Simulation summary

Task: estimate the HSE06 result for LaRhSi (lanthanum rhodium silicide) (space group P4/nmm, #129) (remark: doubtful: it relaxed to a cell whose proportions differ from the given one's by over 8%).
Answer: C44 38.66 GPa, polycrystalline Poisson's ratio ν (Hill average) 0.184, longitudinal sound velocity v_l (polycrystalline) 4.311 km s⁻¹, polycrystalline transverse sound velocity 2.683 km s⁻¹ and θ_D from elastic constants 314.0 K

Task: estimate the rVV10+SOC result for HfSeTe (space group P3m1, #156).
Answer: theoretical E_gap 0.0 eV